Within r²SCAN+rVV10, a surface Ru atom (bonded to 9 Ru, and to C and Hf of the adsorbate; 0.1 Å above the adsorbate-free surface's top heavy atom; one of 2 alike) beside intact adsorbed HfCp2Me2 on clean (0001) surface of ruthenium (at a coverage of 0.99/nm²) (remark: partly dissociated, with a bond stretched by over 18%) is found to have a minimum Ru–Ru bond length of 2.64 Å, a maximum Ru–Ru bond length of 2.85 Å, a bond length between surface Ru and adsorbate C of 2.16 Å and a bond length between surface Ru and adsorbate Hf of 2.60 Å.